crystal & symmetry & system & method & remark & result \\
\hline
triclinic Ge4Pb3Si4Sn & P1 & - & PBEsol & - & density of states within about 0.4 eV of the Fermi energy 0.270 states/eV per atom; ΔH_mix relative to SnGeSi (Ima2) and PbGeSi (Ima2) 8.918 meV atom⁻¹ \\
A15 SnZr3 & - & neutral vacancy on the Sn sublattice, supercell of 32 atoms & r2SCAN+rVV10 & - & density of states within about 0.4 eV of the Fermi energy 1.181 states/eV per atom \\
orthorhombic AgMg2Pd & Cmmm & Hg incorporated on the Ag sublattice, 1-in-8 doping, with +1.2% equibiaxial strain parallel to (110) & PBE & - & density of states within about 0.4 eV of the Fermi energy 0.347 states/eV per atom \\
tetragonal Fe2Ni3Zn & P4/mmm & - & r2SCAN & - & density of states within about 0.4 eV of the Fermi energy 0.548 states/eV per atom; degree of spin polarisation around EF -45.94 %; largest on-site spin moment 2.934 μB \\
trigonal N3TiZr2 & P-3m1 & - & PBE & - & density of states within about 0.4 eV of the Fermi energy 0.362 states/eV per atom \\
hexagonal MoS4Ta & P-6m2 & vanadium incorporated on the Mo sublattice, 1-in-4 doping, with -1.2% equibiaxial strain parallel to (0001) & PBE+D3(BJ) & doubtful & density of states within about 0.4 eV of the Fermi energy 0.455 states/eV per atom \\
fluorite-type Al2Cu & - & - & SCAN & - & density of states within about 0.4 eV of the Fermi energy 0.265 states/eV per atom \\
tetragonal Pt6SnZn & P4/mmm & Ga incorporated on the Zn sublattice, 1 in every 4 substituted & PBE & - & density of states within about 0.4 eV of the Fermi energy 0.614 states/eV per atom \\